Calculated properties

[DFT-PBEsol] ordered In0.25Ga0.5Al0.25Sb0.5As0.5 in #38: formation enthalpy = -0.16 eV atom⁻¹
[evGW0@r2SCAN] AlMg2NbO6 in #225: median energy of optical transitions = 9.228 eV
[PET-OMAD-S (machine-learned potential)] SnPtTe4 in P2/m: arithmetic mean of the Voigt and Reuss shear moduli = 18.84 GPa, Hill Young's modulus EH = 50.96 GPa, polycrystalline Poisson's ratio ν (Hill average) = 0.353, longitudinal sound speed in the polycrystalline material = 3.148 km s⁻¹, shear sound speed (polycrystalline) = 1.502 km s⁻¹, Debye temperature from elastic wave velocities = 167.0 K
[revPBE0] O6Si2Zr in #162: calculated Eg (direct) = 6.492 eV